DFT results

crystal	space group	case	theory	remark	total magnetization of the cell [μB]	maximum local spin moment [μB]
monoclinic K2Li2RhO4	C2/m	Se_{O} (3-fold site), sublattice concentration 1/16	BLYP	-	0.026	0.482
rhombohedral MgZn6Se5Te2	R3m	Fe_{Zn} (site 2 of 6), sublattice concentration 1/18	PBEsol	doubtful: the moment doesn't fit the electron count, so bands are partly filled on this k-mesh	3.707	2.942
spinel MnO2	-	Sb_{Mn}, sublattice concentration 1/8	LDA	not the ground state	20	2.871
monoclinic RbTlCdSe2	C2/m	As_{Se} (3-fold site), sublattice concentration 1/12	r2SCAN	-	1	0.362